{"compound": "zinc oxide", "space_group": "P3m1", "system": "biaxially strained by +1.2% in the (0001) plane", "method": "GGA-PBEsol", "threshold energy for strong absorption (10 per micrometer) [eV]": 2.566, "reflectivity R(λ = 589 nm) [%]": 14.06, "n at 589 nm": 2.111, "k (589 nm)": 0.384, "n at 193 nm": 2.069, "k (193 nm)": 0.671, "lab value": "unstrained ZnO (phase not stated): refractive index = 2.01 (at 589 nm, hexagonal)"}
{"compound": "MgV2O6", "space_group": "C2/m", "method": "HSE", "threshold energy for strong absorption (10 per micrometer) [eV]": 4.576, "reflectivity R(λ = 589 nm) [%]": 12.69, "n at 589 nm": 2.106, "k (589 nm)": 0.000, "n at 193 nm": 2.158, "k (193 nm)": 1.077}
{"compound": "cubic lead titanate", "space_group": "Pm-3m", "method": "RS-DDH", "threshold energy for strong absorption (10 per micrometer) [eV]": 3.653, "reflectivity R(λ = 589 nm) [%]": 22.14, "n at 589 nm": 2.777, "k (589 nm)": 0.000, "n at 193 nm": 2.614, "k (193 nm)": 1.832, "lab value": "PbTiO3 (tetragonal, P4mm): refractive index = 2.75 (at 589 nm)"}
{"compound": "Mg3SnSi2O8", "space_group": "C2/m", "method": "Hartree-Fock", "threshold energy for strong absorption (10 per micrometer) [eV]": 9.330, "reflectivity R(λ = 589 nm) [%]": 4.838, "n at 589 nm": 1.564, "k (589 nm)": 0.000, "n at 193 nm": 1.655, "k (193 nm)": 0.000}
{"compound": "cadmium metastannate", "space_group": "R-3c", "system": "biaxially strained by -1% in the (0001) plane", "method": "r²SCAN", "threshold energy for strong absorption (10 per micrometer) [eV]": 3.477, "reflectivity R(λ = 589 nm) [%]": 14.23, "n at 589 nm": 2.211, "k (589 nm)": 0.013, "n at 193 nm": 2.342, "k (193 nm)": 0.671}
{"compound": "alpha-PbO2-type SnO2", "space_group": "Pbcn", "system": "+2.4% uniaxial strain along [001], other dimensions held", "method": "HSEsol", "threshold energy for strong absorption (10 per micrometer) [eV]": 4.672, "reflectivity R(λ = 589 nm) [%]": 10.95, "n at 589 nm": 1.989, "k (589 nm)": 0.000, "n at 193 nm": 2.203, "k (193 nm)": 0.410, "lab value": "unstrained SnO2 (rutile, P42/mnm): refractive index = 2.006"}
{"compound": "MgHg3Se2Te2", "space_group": "Cmm2", "system": "on the lattice of MgCd3Se2Te2", "method": "r2SCAN0", "threshold energy for strong absorption (10 per micrometer) [eV]": 2.110, "reflectivity R(λ = 589 nm) [%]": 28.54, "n at 589 nm": 3.221, "n at 193 nm": 2.194, "k (193 nm)": 1.426}
{"compound": "Fr2H4Ni", "space_group": "I4/mmm", "system": "1.5 GPa", "method": "DD-RSH-CAM", "threshold energy for strong absorption (10 per micrometer) [eV]": 4.938, "reflectivity R(λ = 589 nm) [%]": 6.586, "n at 589 nm": 1.690, "k (589 nm)": 0.000, "n at 193 nm": 1.735, "k (193 nm)": 0.309}
{"compound": "F2TeZr", "space_group": "Pmmn", "method": "B1WC", "threshold energy for strong absorption (10 per micrometer) [eV]": 2.441, "reflectivity R(λ = 589 nm) [%]": 32.41, "n at 589 nm": 3.637, "k (589 nm)": 0.152, "n at 193 nm": 1.363, "k (193 nm)": 1.597}
{"compound": "BeHg3S4", "space_group": "P-43m", "method": "r²SCAN", "threshold energy for strong absorption (10 per micrometer) [eV]": 2.342, "reflectivity R(λ = 589 nm) [%]": 26.41, "n at 589 nm": 3.066, "k (589 nm)": 0.364, "n at 193 nm": 2.303, "k (193 nm)": 1.462}
{"compound": "BaO7Si2Zn2", "space_group": "Cmcm", "system": "under +1.5% shear between [100] and [001]", "method": "HSE", "threshold energy for strong absorption (10 per micrometer) [eV]": 6.867, "reflectivity R(λ = 589 nm) [%]": 6.020, "n at 589 nm": 1.650, "k (589 nm)": 0.000, "n at 193 nm": 1.896, "k (193 nm)": 0.103}
{"compound": "tetragonal Bi2O9PbTa2", "system": "lattice parameters set to BaBi2Ta2O9 values", "method": "r²SCAN", "threshold energy for strong absorption (10 per micrometer) [eV]": 3.909, "reflectivity R(λ = 589 nm) [%]": 19.49, "n at 589 nm": 2.581, "k (589 nm)": 0.000, "n at 193 nm": 2.381, "k (193 nm)": 1.869}